Calculated properties

* amorphous SiO2 on β-Ga2O3(-201), model's 25 Ga atoms bonded to six O in the β-Ga2O3 in a stack: PBEsol on HSE06 geometries (remark: atoms' shifts narrowly missed their lab check; one small model of the interface) mean initial-state Ga 2p binding-energy shift (relative to the mean line inside the β-Ga2O3) -0.13 eV, lowest initial-state Ga 2p binding-energy shift (relative to the mean line inside the β-Ga2O3) -0.79 eV, highest initial-state Ga 2p binding-energy shift (relative to the mean line inside the β-Ga2O3) 0.46 eV
* amorphous InGaZn4O7 capped with amorphous Al2O3, model's 4 Ga atoms bonded to five O in the amorphous InGaZn4O7 in a stack: PBEsol on HSE06 geometries (remark: atoms' shifts narrowly missed their lab check; one small model of the interface) ⟨ΔEB⟩ of Ga 2p (initial state, zero at the mean line inside the amorphous InGaZn4O7) 0.00 eV, lowest initial-state shift ΔEB of the Ga 2p level relative to its mean in the interior of the amorphous InGaZn4O7 -0.31 eV, highest initial-state Ga 2p CLS from the average line in the interior of the amorphous InGaZn4O7 0.38 eV
* Al2O3 on GaN(0001), model's 14 Ga atoms bonded to three N and one O in the GaN in a stack: PBEsol on HSE06 geometries (remark: atoms' shifts narrowly missed their lab check; one small model of the interface; the glass has partly ordered) average initial-state binding-energy shift ΔEB of the Ga 2p level from its mean in the interior of the GaN -0.08 eV, lowest initial-state contribution to the gallium 2p chemical shift from the mean peak position inside the GaN -0.29 eV, max. initial-state Ga 2p CLS (vs. GaN-interior average) 0.15 eV
* amorphous InGaZnO4 capped with amorphous HfO2, model's 12 Ga atoms bonded to four O in the amorphous InGaZnO4 in a stack: PBEsol on HSE06 geometries (remark: atoms' shifts narrowly missed their lab check; one small model of the interface) ⟨ΔEB⟩ of Ga 2p (initial state, zero at the mean line inside the amorphous InGaZnO4) -0.09 eV, lowest initial-state shift ΔEB of the Ga 2p level relative to its mean in the interior of the amorphous InGaZnO4 -0.59 eV, highest initial-state Ga 2p CLS from the average line in the interior of the amorphous InGaZnO4 0.32 eV
* fully strained GaP on Si(001), model's 8 Ga atoms bonded to two P and two Si in the GaP in a stack: PBEsol on HSE06 geometries (remark: atoms' shifts narrowly missed their lab check; one small model of the interface) average initial-state binding-energy shift ΔEB of the Ga 2p level from its mean in the interior of the GaP -0.43 eV, lowest initial-state contribution to the gallium 2p chemical shift from the mean peak position inside the GaP -0.45 eV, max. initial-state Ga 2p CLS (vs. GaP-interior average) -0.41 eV
* Al2O3 on cation-terminated In0.5Ga0.5As(001), model's 2 Ga atoms bonded to two As, one H and one O in the In0.5Ga0.5As in a stack: PBEsol on HSE06 geometries (remark: atoms' shifts narrowly missed their lab check; one small model of the interface; the alloy is an ordered stand-in) average initial-state binding-energy shift ΔEB of the Ga 2p level from its mean in the interior of the In0.5Ga0.5As -0.66 eV, lowest initial-state contribution to the gallium 2p chemical shift from the mean peak position inside the In0.5Ga0.5As -0.87 eV, max. initial-state Ga 2p CLS (vs. In0.5Ga0.5As-interior average) -0.46 eV
* amorphous InGaZnO4 capped with amorphous Al2O3, model's 8 Ga atoms bonded to five O in the amorphous InGaZnO4 in a stack: PBEsol on HSE06 geometries (remark: atoms' shifts narrowly missed their lab check; one small model of the interface) ⟨ΔEB⟩ of Ga 2p (initial state, zero at the mean line inside the amorphous InGaZnO4) -0.07 eV, lowest initial-state shift ΔEB of the Ga 2p level relative to its mean in the interior of the amorphous InGaZnO4 -0.38 eV, highest initial-state Ga 2p CLS from the average line in the interior of the amorphous InGaZnO4 0.20 eV
* amorphous InGa3Zn2O8 capped with amorphous HfO2, model's 14 Ga atoms bonded to four O in the amorphous InGa3Zn2O8 in a stack: PBEsol on HSE06 geometries (remark: atoms' shifts narrowly missed their lab check; one small model of the interface) ⟨ΔEB⟩ of Ga 2p (initial state, zero at the mean line inside the amorphous InGa3Zn2O8) -0.14 eV, lowest initial-state shift ΔEB of the Ga 2p level relative to its mean in the interior of the amorphous InGa3Zn2O8 -0.63 eV, highest initial-state Ga 2p CLS from the average line in the interior of the amorphous InGa3Zn2O8 0.36 eV